DFT results

crystal	symmetry	system	functional	remark	result
C6H14AgN4O12	P-1	-	HSE06+D3(BJ)	-	electronic density of states near the Fermi level (within about 0.4 eV) 0.076 states/eV per atom
PbCoS2	P4/nmm	FM spin arrangement	GAM	-	electronic density of states near the Fermi level (within about 0.4 eV) 0.648 states/eV per atom; degree of spin polarisation around EF -20.38 %
Fe7Co2Al3	Immm	Immm-type order, 33% pairs of dissimilar atoms	DFT-HSE06	-	electronic density of states near the Fermi level (within about 0.4 eV) 0.353 states/eV per atom; degree of spin polarisation around EF -33.48 %; maximum site-projected spin moment 3.005 Bohr magnetons
FePd2Zn	I4/mmm	moments alternating up-down-up-down	DFT-PBEsol	-	electronic density of states near the Fermi level (within about 0.4 eV) 1.156 states/eV per atom; maximum site-projected spin moment 2.993 Bohr magnetons; relative energy ΔE (FM start = 0) 189.7 meV per Fe atom
TiNi5	P63/mmc	-	DFT (LDA)	-	electronic density of states near the Fermi level (within about 0.4 eV) 1.301 states/eV per atom
Pt10AlGaAs2	I4/mmm	on the lattice of Ni10AlGaAs2	DFT-HSE06	-	electronic density of states near the Fermi level (within about 0.4 eV) 0.087 states/eV per atom
Ni2Pd4Cu3Sn3	P3m1	at p = 6 GPa	DFT-PBEsol	-	electronic density of states near the Fermi level (within about 0.4 eV) 0.458 states/eV per atom
CoCuO4	I41md	same cell size and shape as IrCuO4	DFT (LDA)	-	electronic density of states near the Fermi level (within about 0.4 eV) 0.816 states/eV per atom; degree of spin polarisation around EF -25.93 %; maximum site-projected spin moment 0.983 Bohr magnetons
Mo16AgAu	C2/m	ε_[100] = -1.6%, uniaxial	HSE12	-	electronic density of states near the Fermi level (within about 0.4 eV) 0.592 states/eV per atom
Ni8CuRhAl10	I4/mmm	(001) in-plane biaxial strain of +4.5%	BEEF-vdW	-	electronic density of states near the Fermi level (within about 0.4 eV) 0.421 states/eV per atom
MoWRu6Ge8	R3	-	DFT (LDA)	-	electronic density of states near the Fermi level (within about 0.4 eV) 0.616 states/eV per atom
Ta8Nb2Pd	C2/m	-	DFT-r2SCAN	-	electronic density of states near the Fermi level (within about 0.4 eV) 0.918 states/eV per atom
ScV2B6	P63/mmc	-	LAK	-	electronic density of states near the Fermi level (within about 0.4 eV) 0.289 states/eV per atom
Ti4Ga2Sn5Ge	Cm	-	TM	-	electronic density of states near the Fermi level (within about 0.4 eV) 0.432 states/eV per atom
MnNi12Ag3	P4/mmm	-	DFT-HSE06	doubtful: the cells may be in different spin or electronic states, so their differences needn't come from the stated change	electronic density of states near the Fermi level (within about 0.4 eV) 0.410 states/eV per atom; degree of spin polarisation around EF -51.05 %; maximum site-projected spin moment 3.905 Bohr magnetons
SrRh2SiGe	Cm	-	DFT-r2SCAN	-	electronic density of states near the Fermi level (within about 0.4 eV) 0.316 states/eV per atom; energy relative to the I4mm ordering 2.821 meV per atom
NiPdAuZn3	I4/mmm	(110) in-plane biaxial strain of +1.5%	HSEsol	-	electronic density of states near the Fermi level (within about 0.4 eV) 0.234 states/eV per atom
AuCu2GeTe4	Aem2	-	DFT-r2SCAN	-	electronic density of states near the Fermi level (within about 0.4 eV) 0.399 states/eV per atom; energy relative to the I-42m ordering 5.124 meV per atom
IrIn2	Fddd	+3% biaxial strain in the (001) plane, other dimensions held	r2SCAN+SOC	-	electronic density of states near the Fermi level (within about 0.4 eV) 0.566 states/eV per atom
Ba2SrY3Ag3Al3	Imm2	-	DFT-r2SCAN	-	electronic density of states near the Fermi level (within about 0.4 eV) 0.664 states/eV per atom
In3Al3P5Sb	P3m1	(10-10) in-plane biaxial strain of +3%	DFT-HSE06	-	electronic density of states near the Fermi level (within about 0.4 eV) 0.051 states/eV per atom
Mg3LuTi2N3O3	C2/m	-	AM05	-	electronic density of states near the Fermi level (within about 0.4 eV) 0.289 states/eV per atom
Ti3NbSe3Te5	P3m1	-	DFT (LDA)	-	electronic density of states near the Fermi level (within about 0.4 eV) 0.687 states/eV per atom
Mg4La4BiAs3O2	Amm2	same cell size and shape as Mg4La4BiSb3O2	DFT-HSE06	-	electronic density of states near the Fermi level (within about 0.4 eV) 0.386 states/eV per atom